formula & case & functional & remark & result \\
\hline
surface decomposition of CH3N(CH2)CCH2* to CH2CN(CH2)CH2* + H* on the Si termination of NiSi2(111) & - & harmonic transition-state theory on optB88-vdW//rev-vdW-DF2 & the same calculation in rev-vdW-DF2 missed its lab check on barriers; the barrier may be too low, as DFT didn't follow the whole path & log10 kf(200 °C) in s⁻¹ 3.9; log10 kf(300 °C) in s⁻¹ 5.4; log10 kf(400 °C) in s⁻¹ 6.5; log10 of the site-normalized backward rate constant in s⁻¹ at unit coverages, 300 °C 5.3 \\
amorphous Si4O5N2 & one NO molecule, at one cell's bottleneck, in a ring of 7 Si, 4 N and 3 O atoms, centred 1.99 Å from the nearest atom of the undisturbed glass, closest contact N to N 2.38 Å & r2SCAN on r2SCAN+rVV10 geometries & not checked against measurements; a learned potential made the glass; the search can miss sites where the gas takes an electron or reacts & overall permeation barrier along the optimal minimum-energy path (MEP) through the glass, referenced to the isolated gas species 1.22 eV; diffusion activation energy ED (maximum along the most favourable pathway through the glass, measured from the most stable site) 1.35 eV \\